DFT results

Formula & Symmetry & Case & Method & Remark & Result \\
\hline
Ta3WMo & C2/m & - & HSE06 & - & calculated energy gap 0.00 eV \\
SrCa2Zn2 & P4/mbm & Mg substituting for Zn, 1 in 12 & r2SCAN+D4 & - & electronic density of states near the Fermi level (within about 0.4 eV) 0.733 states/eV per atom \\
Ba2Au6ZnGa & R-3m & - & PET-MAD-S 1.6 (machine-learned potential) & - & bulk modulus 72 GPa \\
Ag4Al3(100) surface & Immm & 6.1 Å film & MACE-MPA-0 (machine-learned potential) & - & surface formation energy 0.85 J m-2 \\
CrV2WN4 & P-6m2 & S_N (next to 3 V and 3 W), 1 in 16 & r²SCAN & - & ΔE_sub 3.14 eV \\
Ba6Sr2Mg & Cm & - & r²SCAN & - & ρ 3.320 g/cc; average distance from each atom to its closest neighbor 4.033 Å; cell parameter a 20.24 Å; lattice constant b 4.966 Å; unit-cell edge length c 14.31 Å; angle between the a and c axes of the conventional cell 134.6 ° \\
CdGePAs & C2 & In_Ge, 1 in 10 & GGA-PBEsol & - & ΔE_sub 0.33 eV \\
Ti2AgAl3 & P3m1 & neutral Ti_Ag, 24-atom cell & LAK & - & electronic density of states near the Fermi level (within about 0.4 eV) 0.655 states/eV per atom \\
Sc2InN3 & Pmmm & neutral Sc_In, 48-atom cell, from the pure elements & r2SCAN+D3(BJ)-ATM & - & formation energy -4.77 eV \\
IrNi3 & P4/mmm & - & r²SCAN & - & electronic density of states near the Fermi level (within about 0.4 eV) 1.196 states/eV per atom; spin polarisation of the electronic states near the Fermi level -42.03 %; maximum local spin moment 0.814 μB \\
Cd2Pb4Sn6Te10SeS & P1 & - & PET-MAD-S 1.6 (machine-learned potential) & - & mean atomic volume 32.4 Å³/atom \\
SrAgCrTe3(010) surface & P21/m & 6.3 Å film & r²SCAN & - & net magnetic moment μ 0.50 μB per atom \\
Fe4Co3 & R-3m & (0001) surface, 11.3 Å film & HSE06 & - & net magnetic moment μ 2.54 μB per atom \\
Y5NiAu4(110) surface & P4/mmm & 9.9 Å film & HISS & doubtful: it includes the strain energy of another functional's geometry & surface formation energy 1.05 J m-2 \\
HfSn3S3Se5 & P3m1 & neutral Se-on-Sn antisite (site 3 of 3), 36-atom cell & HSE06+D3(BJ) & - & calculated largest Eg near the Fermi energy 0.986 eV; calculated E_gap (HOMO-LUMO) 0.986 eV \\
YPd5Te & P4/mmm & - & OFR2 & - & electronic density of states near the Fermi level (within about 0.4 eV) 0.371 states/eV per atom \\